When Zn₃Sc₂O₆ [R3m] is calculated with DFT-r2SCAN, the mh* (harmonic average over directions) is 1.152 m_e. When In₂SSeTe [Cm] is calculated with mTASK, the mh* (harmonic average over directions) is 0.801 m_e. We ran DFT-HSE06 on Rb₂Na₄Ag₂SO₃ [Pm] and found that its mh* (harmonic average over directions) is 1.772 m_e, its Voigt–Reuss–Hill shear modulus is 13.51 GPa, its E_VRH is 35.11 GPa, its highest Gamma-point phonon wavenumber of the calculated cell is 576.5 cm-1, its Hill-averaged Poisson ratio is 0.299 and its aggregate compressional wave velocity VP is 3.643 km/s. We ran DFT-r2SCAN on RbCuSe [I4/mmm] and found that its mh* (harmonic average over directions) is 2.712 m_e. We ran DFT-r2SCAN on Cs₂H₂FBr₃ [Fmm2] and found that its mh* (harmonic average over directions) is 1.173 m_e. When KCsS [P6₃/mmc] is calculated with DFT-r2SCAN (remark: doubtful), the mh* (harmonic average over directions) is 1.281 m_e. We ran TASK on CuCdAlSe₃ [Cm] (remark: doubtful) and found that its mh* (harmonic average over directions) is 0.891 m_e. When CsAg₂TlCl₄ [P2/m] is calculated with DFT-PBEsol (remark: doubtful), the mh* (harmonic average over directions) is 1.202 m_e. When Al₂Si₂O₇ [C2/m] is calculated with DFT-PBEsol, the mh* (harmonic average over directions) is 1.970 m_e, the Voigt–Reuss–Hill shear modulus is 79.70 GPa, the E_VRH is 211.0 GPa, the highest Gamma-point phonon wavenumber of the calculated cell is 1216 cm-1, the Hill-averaged Poisson ratio is 0.324 and the aggregate compressional wave velocity VP is 9.450 km/s. When Sr4N2HCl [R-3m] is calculated with DFT-HSE06 (remark: doubtful), the mh* (harmonic average over directions) is 3.239 m_e. When Al₃NPAs [Imm2] is calculated with DFT (LDA) (remark: doubtful), the mh* (harmonic average over directions) is 0.314 m_e. We ran DFT-r2SCAN on CsGaTe₂ [P1̄] and found that its mh* (harmonic average over directions) is 1.442 m_e, its Voigt–Reuss–Hill shear modulus is 3.94 GPa, its E_VRH is 10.58 GPa, its total energy with respect to the C2/c structure is 1.65 meV/atom and its Hill-averaged Poisson ratio is 0.344. When BaSr₂La₃N₃O₃ [Cm] is calculated with DFT-r2SCAN (remark: doubtful), the mh* (harmonic average over directions) is 1.275 m_e. We ran DFT-PBEsol on Ba₄SnSiO₈ [Pm] and found that its mh* (harmonic average over directions) is 4.260 m_e. We ran DFT (LDA) on ScAgSe₂ [P4̄2₁m] and found that its mh* (harmonic average over directions) is 0.397 m_e, its Voigt–Reuss–Hill shear modulus is 34.35 GPa, its E_VRH is 89.37 GPa, its single-crystal elastic constant C11 is 112.9 GPa and its single-crystal elastic constant C12 is 51.07 GPa. When Cs₂TaNbO₆ [Imm2] is calculated with AM05, the mh* (harmonic average over directions) is 3.944 m_e. When NaGaIn₂I₆ [R3̄] is calculated with mBEEF, the mh* (harmonic average over directions) is 2.266 m_e. We ran DFT-PBEsol on InAlPSb [Pmc2₁] and found that its mh* (harmonic average over directions) is 0.254 m_e, its Voigt–Reuss–Hill shear modulus is 29.30 GPa, its E_VRH is 75.55 GPa, its Hill-averaged Poisson ratio is 0.289 and its empirical Vickers hardness estimate is 4.424 GPa. We ran AM05 on Pb₂HfOS₃ [Immm] and found that its mh* (harmonic average over directions) is 0.271 m_e. When NaBaAgGeSe₄ [I4̄] is calculated with DFT-r2SCAN, the mh* (harmonic average over directions) is 1.081 m_e. We ran DFT-PBEsol on Li2MgCdAs2 [P-4m2] and found that its mh* (harmonic average over directions) is 0.164 m_e, its Voigt–Reuss–Hill shear modulus is 34.78 GPa, its E_VRH is 84.95 GPa, its single-crystal elastic constant C11 is 99.71 GPa and its single-crystal elastic constant C12 is 24.04 GPa. We ran DFT-r2SCAN on NaScGeBr₃Cl₃ [P1] and found that its mh* (harmonic average over directions) is 1.313 m_e. When Sr₄H₅F₃ [P4̄3m] is calculated with DFT-r2SCAN, the mh* (harmonic average over directions) is 1.177 m_e, the Voigt–Reuss–Hill shear modulus is 30.77 GPa, the E_VRH is 76.54 GPa, the highest Gamma-point phonon wavenumber of the calculated cell is 980.6 cm-1, the E_mix (ref. SrF₂ and SrH₂, both Fm3̄m) is 2.549 meV/atom and the Hill-averaged Poisson ratio is 0.244. When Ba₃SrBi₂O [Immm] is calculated with DFT-PBEsol, the mh* (harmonic average over directions) is 0.144 m_e, the Voigt–Reuss–Hill shear modulus is 22.19 GPa, the E_VRH is 55.65 GPa, the highest Gamma-point phonon wavenumber of the calculated cell is 244.6 cm-1, the Hill-averaged Poisson ratio is 0.254 and the aggregate compressional wave velocity VP is 3.241 km/s.